Computed values

Task: estimate the SevenNet-l3i5 (machine-learned potential) result for Pd₆ScSb (P4/mmm, tetragonal).
Answer: lowest optical phonon at the zone centre (negative if imaginary) 46.24 cm⁻¹

Q: What does SevenNet-0 (machine-learned potential) give for Tl₂SrSe₂O₈ (R3̄m, rhombohedral)?
A: The lowest optical phonon at the zone centre (negative if imaginary) is -57.58 cm⁻¹.